When N on O's site next to a vacancy of O in hexagonal La2O3 (space group P-3m1) (charge +1, on the O site with 4 La at 2.37 to 2.45 Å and the O site with 6 La at 2.73 Å) is calculated with r2SCAN (remark: such values missed their lab check, which had only other elements), the mean initial-state La 3d binding energy shift of 2 atoms at 2.1 Å from the defect centre, relative to the pristine crystal is -0.17 eV, the initial-state ΔBE(La 3d) vs. defect-free crystal (single atom at r = 2.9 Å from defect center) is -0.18 eV, the initial-state La 3d ΔBE referenced to the defect-free host (1 atom, distance to defect center 3.4 Å, algebraic minimum over 2 nonequivalent sites at that distance) is -0.01 eV, the initial-state La 3d core-level binding energy shift relative to the pristine crystal for an atom 3.4 Å from the defect center (higher value of 2 inequivalent site types at that distance) is 0.12 eV, the initial-state ΔBE(La 3d) vs. defect-free crystal (single atom at r = 3.8 Å from defect center) is -0.09 eV and the mean initial-state La 3d binding energy shift of 2 atoms at 4.1 Å from the defect centre, relative to the pristine crystal is 0.03 eV.